HSE06 gives interstitial H next to interstitial N in wurtzite GaN in P63mc (net spin 1 μB at charge +1 and 0 μB at charge 0) a transition level ε(+/0) measured from the VBM of 1.73 eV and a transition level ε(+/0) measured down from the CBM of 1.49 eV.
r2SCAN predicts that a Li–vacancy defect pair (Li_Zn–V_Se) in zinc-blende ZnSe (charge -1, C3v symmetry, local vibrational mode: the only one, 2-fold degenerate) (remark: the structure may be metastable in r2SCAN) has a KE(defect Li)/KE(mode) of 0.94.
PBEsol on r²SCAN+rVV10 geometries predicts that a polar o-phase (Pca21) Hf0.5Zr0.5O2 (101) film with 12 layers of metal ions and vacuum on both sides (polar axis c, Hf and Zr in alternate planes, with 1 × (F⁻ added on the positive face and O replaced by F on the negative face) per 37 Å² cell) (remark: not checked against measurements; the bare film is only metastable) has an energy of reaction of HF with the clean slab to give surface charges and H2O, per charge pair (negative if downhill) of -4.353 eV.
HSE06 gives a Hf–O defect pair (Hf_Si–O_i) in β-Si3N4 (charge -1, spin 1/2, about C1 symmetry, nucleus: O with 1 Si at 1.79 Å, 1 Hf at 2.04 Å and 1 N at 2.06 Å, part of the defect and with the most spin) (remark: this charge is never the stable one) a principal component of A(¹⁷O) with the smallest absolute value of 41.2 MHz, an intermediate-magnitude principal value of the ¹⁷O hyperfine tensor of 42.4 MHz, a ¹⁷O HFC principal value Aii (greatest in magnitude) of -201 MHz and a core correction A1c to the ¹⁷O Fermi-contact hyperfine coupling of 70.4 MHz.
r2SCAN predicts that an O atom (bonded to 2 Ga and 1 Zn; 3.58 Å from the defect) at an O vacancy (charge 0; the missing O was bonded to 3 Ga; nearest metals Ga at 1.5 Å, Ga at 1.7 Å, Ga at 2.4 Å, Ga at 3.1 Å and Ga at 3.4 Å) in amorphous Ga-Zn oxide (Ga:Zn = 5:1) (remark: such values missed their lab check; a learned potential made the glass) has a C_Q (e²qQ/h) of ¹⁷O of 5.20 MHz and a quadrupole asymmetry parameter η of 0.46.
r²SCAN+rVV10 on rev-vdW-DF2 geometries predicts that an ordered monolayer of the carboxylic acid C13H26O2 (R-COOH → RCOO* + H*, R = dodecyl, H* on a surface anion) on clean rutile TiO2(110) (3.49 molecules per nm², 2 per cell) (remark: this kind of calculation missed its lab check; sensitive to the slab's thickness; such changes were mostly too negative) has a vacuum level shift ΔE_vac on coating, excluding band bending of -1.31 eV.
LC-ωPBE-D3(BJ)/SMD//B3LYP-D4 predicts that the aqueous cleavage of the Si-O bond of Si(OSiH3)(OH)2-OSiH3 (a cluster model of SiO2) by OH⁻ (2 further explicit waters, etchant at 1 mol/L, associative path) (remark: this method missed its lab check) has an activation free energy at 25 °C (largest rise from the reactants or any earlier minimum) of 57.6 kJ mol⁻¹ and a log10(k_Eyring/s⁻¹) per bond at 25 °C with 1 mol/L etchant of 2.7.
HISS gives Ti on Ga's site next to a vacancy of O in β-Ga2O3 in C2/m (on the Ga site with 6 O neighbours at a mean 2.00 Å and the O site with 4 Ga neighbours at a mean 2.01 Å, net spin 1 μB at charge +2 and 0 μB at charge +1, in a metastable form at charge +1) (remark: one charge is never the lowest (negative U); it has rearranged away from the named sites; the pair isn't bound at some charges; the carrier changes its orbital on the way; one vibration describes it poorly; such barriers missed their lab check, and real ones can be far lower) a classical barrier to electron trapping by the defect in charge state +2, from configuration-coordinate curves of 1.18 eV.
r2SCAN gives interstitial He diffusion in ZB GaAs (path: the lowest for long-range travel, charge 0) (remark: this method missed its lab check) an Em(ΔV/V0 = -1.5%, hydrostatic strain) of 0.706 eV, an Em(ΔV/V0 = +1.5%, hydrostatic strain) of 0.667 eV, a migration energy at -2% biaxial strain in the (001) plane for the most favorable orientation of 0.710 eV, a migration energy at +2% biaxial strain in the (001) plane for the most favorable orientation of 0.652 eV, an Em under [110] uniaxial stress at -1% strain (most favourable orientation) of 0.676 eV and an Em under [110] uniaxial stress at +1% strain (most favourable orientation) of 0.662 eV.
ωB97M-V/SMD//B3LYP-D4 gives HF2⁻-mediated Si–N bond breaking in the Si(NH2)3-NH2 cluster model of silicon nitride in water (2 further explicit waters, etchant at 1 mol/L, associative path) (remark: this method missed its lab check; the change with temperature is unreliable; ωB97M-V's Si-N barriers are far below those from measured etch rates) an activation free energy at 80 °C (largest rise from the reactants or any earlier minimum) of 51.5 kJ mol⁻¹ and a log10(k_Eyring/s⁻¹) per bond at 80 °C with 1 mol/L etchant of 5.2.
rev-vdW-DF2 predicts that Re2 cluster adsorbed on clean MgO(100) (lowest form found, unreacted with the surface) (remark: the same calculation in r2SCAN+rVV10 missed its lab check) has a cluster binding energy per atom vs. separated adatoms on the surface (positive = bound) of 2.03 eV, a dissociation energy for loss of one atom as an isolated adatom of 4.06 eV, an energy per metal atom referenced to the bulk phase of the metal of 5.10 eV and an average binding energy per atom of the supported cluster, free-atom reference (positive = bound) of 2.98 eV.
optB88-vdW//rev-vdW-DF2 predicts that the reaction [CH3][N]1[Si]2[N]([CH3])[C]12[CH3]* → cyclo[C(CH3)(NCH3)N(CH3)Si]* on Ni(111) (remark: the same calculation in rev-vdW-DF2 missed its lab check; further bonds break past the saddle; the top lies below the separated reactants or products) has a barrier height from the adsorbed reactant to the transition state of 0.57 eV.
r2SCAN predicts that a regular Hf-O bond near the interface of orthorhombic HfO2(100) on amorphous SiO2 (0.6 Å into the orthorhombic HfO2 from interface 1, total charge 0, reaction: Hf-O + H2O → Hf-OH + H-O) (remark: one path at one site in one model; a route with other bond changes is lower; only H's modes are counted, with one too many at the saddle; not checked against measurements) has a forward-barrier shift from zero-point motion with hydrogen of -0.017 eV, a zero-point vibrational energy (ZPVE) correction to the forward barrier height, deuterium case of -0.012 eV, a zero-point contribution to the barrier of the back reaction with hydrogen of -0.001 eV, a zero-point contribution to the barrier of the back reaction with deuterium of -0.001 eV, a ΔZPE of reaction for H of -0.017 eV and a ZPE correction to the reaction energy (D) of -0.012 eV.
HSE06 gives a N–Sn defect pair (N_O–Sn_Si) in alpha-quartz SiO2 in P3_221, no. 154 (in its lowest form at each charge) (remark: the supercell may bias an open shell's anisotropy; not checked against measurements) a minimum principal component of the elastic dipole tensor for q = 0 (positive = expansive) of -0.1 eV, an intermediate eigenvalue of the elastic dipole tensor in charge state 0 (positive for lattice expansion) of 2.9 eV and a maximum eigenvalue of the elastic dipole tensor Pij for q = 0 (positive = expansive) of 6.5 eV.
r2SCAN predicts that an O atom (bonded to 2 Ga and 1 Zn; 2.71 Å from the defect) at interstitial H (charge -1; as H on metal; nearest metals Zn at 1.6 Å, Ga at 1.9 Å, Ga at 2.9 Å, Ga at 2.9 Å and Ga at 3.0 Å) in Ga-Zn-O in the amorphous phase (Ga:Zn at. ratio 2:1) (remark: such values missed their lab check; a learned potential made the glass; usually not the lowest form at this charge) has a C_Q (e²qQ/h) of ¹⁷O of 5.94 MHz and a quadrupole asymmetry parameter η of 0.59.
harmonic transition-state theory on rev-vdW-DF2 predicts that SiCl2I2_ads → SiClI2_ads + Cl_ads on silicon-terminated Mo5Si3(110) (remark: this method missed its lab check on barriers; DFT didn't follow the whole path) has a lg(k_fwd/s⁻¹) at 200 °C of 12.4, a lg(k_fwd/s⁻¹) at 300 °C of 12.4, a lg(k_fwd/s⁻¹) at 400 °C of 12.4, a log10 of the site-normalized backward rate constant in s⁻¹ at unit coverages, 300 °C of -3.0 and a log10 of the reaction probability per incident gas molecule at 300 °C of 0.0.
HSE06 predicts that a Mg–Mo defect pair (Mg_In–Mo_In) in bixbyite In2O3 in Ia-3, no. 206 (in its lowest form at each charge) (remark: not checked against measurements) has a hydrostatic strain-induced shift in formation energy for charge state q = +2 at ΔV/V = -1.5%, with EF at the valence band maximum of -97 meV, a hydrostatic strain-induced shift in formation energy for charge state q = +2 at ΔV/V = +1.5%, with EF at the valence band maximum of 82 meV, a ΔEf at -2% biaxial strain in the (001) plane, lowest-energy defect orientation, q = +2, EF = E_VBM of -108 meV, a ΔEf at +2% biaxial strain in the (001) plane, lowest-energy defect orientation, q = +2, EF = E_VBM of 125 meV, a change in defect formation energy at -1% strain under uniaxial stress along [110] for charge state +2, most favorable orientation, Fermi level at the VBM of -20 meV and a change in defect formation energy at +1% strain under uniaxial stress along [110] for charge state +2, most favorable orientation, Fermi level at the VBM of 15 meV.
TASK predicts that interstitial H near the interface of SiO2 on the polar faces of Al0.25Ga0.75N (4.8 Å into the Al0.25Ga0.75N from interface 2, the N face, (000-1), of Al0.25Ga0.75N against SiO2, bonded to 1 N at charge +1, bonded to 3 Al at charge -1) (remark: one site in one model; the same calculation in HSE06 missed its lab check) has an effective electron correlation energy, U_eff, of the defect in charge state 0 of -2.34 eV.
r2SCAN gives AlAs in F-43m, no. 216 (in shear on (110) along [1-10], other stresses relaxed) a lowest vibrational frequency of a small supercell strained 45.5% in shear (rigid translations removed, imaginary shown as negative) of 1.23 THz.
PBEsol on HSE06 geometries predicts that a La–La defect pair (La_Hf–La_Hf) in ferroelectric orthorhombic HfO2 (charge -1, spin 1/2, about C1 symmetry, nucleus: Hf with 7 O at 2.03 to 2.23 Å, 2.23 Å from the atom with the most spin) (remark: this charge is never the stable one; the defect's images may have set the spin's place; the electron may be partly the host's own; the isotropic part lacks core polarization) has a ¹⁷⁷Hf isotropic hyperfine parameter a_iso of -6.94 MHz and a ¹⁷⁷Hf dipolar HFC A_dip (A∥ = A_iso + 2A_dip) of 0.35 MHz.
r²SCAN on PBEsol geometries gives random substitution of rhodium by copper in Rh in Fm-3m, no. 225 (12.0 per 100 lattice sites) a density of states at the Fermi level of 1.2 states/(eV atom).
r2SCAN predicts that an ordered alloy with Ta substituting for 1 of 16 Ru atoms in Ru in P6_3/mmc, no. 194 (neutral Ru15Ta cell of symmetry P-6m2, in tension along [0001], other stresses relaxed) (remark: run without spin, though a magnetic state lies lower at the highest stress) has a true tensile stress σ at ε = 11.2% of 40.5 GPa, a true tensile stress σ at ε = 12.5% of 39.7 GPa and a true tensile stress σ at ε = 15% of 37.9 GPa.
r²SCAN-D4/SMD//B3LYP-D4 predicts that the aqueous Si(OH)3-OSi(OH)2F + HF + H3O⁺ reaction (Si–O cleavage, SiO2 cluster model) (3 further explicit waters, etchant at 1 mol/L, its parts already together, associative path) (remark: this method missed its lab check; the change with temperature is unreliable; a lower path may exist) has a log10 of the pseudo-first-order Eyring rate constant per bond in s⁻¹ at 80 °C and 1 mol/L preassociated etchant of 3.0.
r²SCAN+rVV10//rev-vdW-DF2 predicts that Cu(C2H5) on Al/Cu-terminated θ-CuAl2(101) (remark: the same calculation in rev-vdW-DF2 missed its lab check) has an energy of formation from Cu(s), CH4(g) and H2(g) of 1.16 eV.
r²SCAN + transition-state theory with r²SCAN vibrations predicts that MoSi2 in I4/mmm, no. 139 (stoichiometric crystal) (remark: this method missed its lab check on diffusion in compounds; may not be converged with the cell's size; a lower path may exist) has an activation energy for net-transport (non-tracer) diffusion of Si along the c axis at 300 °C of 3.68 eV, a log₁₀ of the c-axis Si diffusivity for net mass transport (not the tracer diffusivity) in cm²/s at 100 °C of -50.1, a log₁₀ of the c-axis Si diffusivity for net mass transport (not the tracer diffusivity) in cm²/s at 300 °C of -32.8, a log₁₀ of the c-axis Si diffusivity for net mass transport (not the tracer diffusivity) in cm²/s at 400 °C of -28.0, a c-axis diffusion prefactor D0 for net mass transport of Si (non-tracer) of 0.4 cm²/s and an activation volume ΔV* of the net-transport diffusion coefficient of Si along c (not the tracer coefficient) of 1.11 atomic volumes.
r²SCAN on r²SCAN+rVV10 geometries predicts that a free-standing (-111) film of 6 cation layers cut from monoclinic (P21/c) HfO2 (with 2 H2O taken up on each face, doped with 1 La for Hf and 1 interstitial H per 44 Å² cell, dopants in the middle layers) (remark: not checked against measurements) has a dopant solution energy (H2O and hexagonal La2O3 consumed, monoclinic HfO2 formed) of 1.088 eV per La.
HSE06 on r²SCAN+rVV10 geometries predicts that PtSSe(S-Pt-Se)/PtSe2 in AbC BcA stacking, PtSSe on top and its atoms listed from the bottom (sites lettered from the bottom, anions in capitals, strained to a common lattice) (remark: not checked against measurements) has a computed bandgap energy of 1.33 eV.
r²SCAN+rVV10 gives one He atom in glassy Ta2O5 (at one cell's bottleneck, in a ring of 6 Ta and 6 O atoms, centred 1.73 Å from the nearest atom of the undisturbed glass, closest contact He to O 2.09 Å, at the transition state) (remark: a learned potential made the glass) a He Bader charge of -0.03 e, a largest single-atom displacement of the glass network of 0.37 angstrom and a distortion energy of the glass matrix of 0.26 eV.
harmonic transition-state theory on rev-vdW-DF2 gives the cleavage of adsorbed SiH3CH3 to adsorbed SiH2CH3 plus adsorbed H on Ni/Si-terminated NiSi(111) precovered to 1.9 dmap per nm² (1.54 nm² cell, dmap: 1-dimethylamino-2-propoxide) (remark: this method missed its lab check on clean surfaces' barriers; an adsorbed state may be short-lived; the layer has a lower arrangement that the search missed; the saddle has no imaginary mode on a rigid slab; the barrier may be too low, as DFT didn't follow the whole path) a lg(k_fwd/s⁻¹) at 200 °C of 11.5, a lg(k_fwd/s⁻¹) at 300 °C of 11.4 and a lg(k_fwd/s⁻¹) at 400 °C of 11.4.
HSE06 on r²SCAN geometries predicts that a Zn atom (bonded to 4 O; to 5 O without the defect; 2.78 Å from the defect) at an O vacancy holding one H (charge -1; as H on metal; the missing O was bonded to 3 In and 1 Zn; nearest metals Zn at 1.7 Å, In at 1.9 Å, In at 2.7 Å, Zn at 3.1 Å and In at 3.2 Å) in In-Ga-Zn oxide (amorphous, 5:1:6 metal atomic ratio) (remark: such values missed their lab check; a learned potential made the glass; metals trap two of the electrons, and in HSE06 such forms are almost never as stable as charge +1) has a C_Q(⁶⁷Zn) of 49.6 MHz.
r2SCAN gives an O atom (bonded to 4 Zn; 2.72 Å from the defect) at an O vacancy with one H 2.9 Å away (charge -1; as H on metal; the missing O was bonded to 4 Zn; the metals nearest to the vacant site are Zn at 1.5 Å, Zn at 1.6 Å, Zn at 1.8 Å, Zn at 2.3 Å and Zn at 3.2 Å) in In-Zn-O in the amorphous phase (In:Zn at. ratio 1:2) (remark: not checked against measurements; a learned potential made the glass; it may ionize in a larger cell; metals trap two of the electrons, and in HSE06 such forms are almost never as stable as charge +1; without the cell's charged background, about 0.2 eV higher per unit of positive charge; with the core hole its sign may differ) an O 1s binding energy shift in the initial-state approximation, relative to the O mean in the pristine film of -0.31 eV and a defect-induced initial-state shift in the O 1s binding energy of the same atom of -0.24 eV.
rev-vdW-DF2 gives adsorbed CO2 on Al-terminated Ni2Al3(10-11) a shortest adsorbate-to-substrate O–Al bond distance of 1.90 angstrom, a shortest adsorbate-to-substrate C–Al bond distance of 2.03 angstrom and a r(O–C) within the adsorbate of 1.31 angstrom.